Simulation summary

With r²SCAN+rVV10, we obtain for NaTlGeCl₄ [P2₁/m, monoclinic] an electron occupation of the 3p subshell per chlorine atom of 5.5 and a DOS-weighted average of E − E_VBM over occupied Cl 3p states of -2.06 eV. With r2SCAN, we obtain for CuCdVO₄ [Cmcm, orthorhombic] an electron occupation of the 2p subshell per oxygen atom of 5.0 and a DOS-weighted average of E − E_VBM over occupied O 2p states of -4.70 eV. With r2SCAN, we obtain for LaIr₂Zn₂B [P4/mmm, tetragonal] an electron occupation of the 5d subshell per lanthanum atom of 2.4, an occupied La 5d band center relative to the Fermi level of -2.76 eV, an electron occupation of the 4f subshell per lanthanum atom of 0.2, an occupied La 4f band center relative to the Fermi level of -1.95 eV, an electron occupation of the 5d subshell per iridium atom of 8.1 and an occupied Ir 5d band center relative to the Fermi level of -3.47 eV. Calculations on PdGa₁₂Al₆ [R3̄, rhombohedral] with r2SCAN yield an electron occupation of the 4d subshell per palladium atom of 9.3, an occupied Pd 4d band center relative to the Fermi level of -3.46 eV, an electron occupation of the 4s subshell per gallium atom of 1.1, an occupied Ga 4s band center relative to the Fermi level of -6.07 eV, an electron occupation of the 4p subshell per gallium atom of 2.0 and an occupied Ga 4p band center relative to the Fermi level of -3.95 eV. With r2SCAN, we obtain for Y₂NiCu₃Ge₄ [P4̄m2, tetragonal] an electron occupation of the 4s subshell per germanium atom of 1.5, an occupied Ge 4s band center relative to the Fermi level of -9.05 eV, an electron occupation of the 4p subshell per germanium atom of 3.2 and an occupied Ge 4p band center relative to the Fermi level of -3.56 eV. With r2SCAN, we obtain for GaZrF5 [C2/c] an electron occupation of the 4s subshell per gallium atom of 1.8, a DOS-weighted average of E − E_VBM over occupied Ga 4s states of -1.27 eV, an electron occupation of the 4p subshell per gallium atom of 0.5, a DOS-weighted average of E − E_VBM over occupied Ga 4p states of -3.64 eV, an electron occupation of the 4d subshell per zirconium atom of 1.5 and a DOS-weighted average of E − E_VBM over occupied Zr 4d states of -5.45 eV. Calculations on SrAu2S4 [I41/a] with r2SCAN yield an electron occupation of the 5d subshell per gold atom of 9.1, a DOS-weighted average of E − E_VBM over occupied Au 5d states of -4.33 eV, an electron occupation of the 3p subshell per sulfur atom of 4.8 and a DOS-weighted average of E − E_VBM over occupied S 3p states of -2.33 eV. With r²SCAN+rVV10, we obtain for Tl2BrCl [Fm-3m] an electron occupation of the 6s subshell per thallium atom of 1.9, a DOS-weighted average of E − E_VBM over occupied Tl 6s states of -3.79 eV, an electron occupation of the 6p subshell per thallium atom of 0.8, an electron occupation of the 4p subshell per bromine atom of 5.3, a DOS-weighted average of E − E_VBM over occupied Br 4p states of -1.85 eV and an electron occupation of the 3p subshell per chlorine atom of 5.5. Calculations on La₃Au₄Zn₄ [Immm, orthorhombic] with r2SCAN yield an electron occupation of the 3d subshell per zinc atom of 10 and an occupied Zn 3d band center relative to the Fermi level of -7.49 eV. With r2SCAN, we obtain for TaRuPdPt [Pmmm] an electron occupation of the 5d subshell per tantalum atom of 3.7, an occupied Ta 5d band center relative to the Fermi level of -3.51 eV, an electron occupation of the 4d subshell per ruthenium atom of 7.4, an occupied Ru 4d band center relative to the Fermi level of -2.53 eV, an electron occupation of the 4d subshell per palladium atom of 9.1 and an occupied Pd 4d band center relative to the Fermi level of -3.94 eV. Calculations on CoTeSe [P3m1, trigonal] with r²SCAN+rVV10 yield an electron occupation of the 3d subshell per cobalt atom of 7.9, an occupied Co 3d band center relative to the Fermi level of -1.70 eV, an electron occupation of the 5s subshell per tellurium atom of 1.9, an occupied Te 5s band center relative to the Fermi level of -11.50 eV, an electron occupation of the 5p subshell per tellurium atom of 4.1 and an occupied Te 5p band center relative to the Fermi level of -3.35 eV. With r2SCAN, we obtain for La₂Th [I4/mmm, tetragonal] an electron occupation of the 5f subshell per thorium atom of 0.4 and an occupied Th 5f band center relative to the Fermi level of -0.69 eV.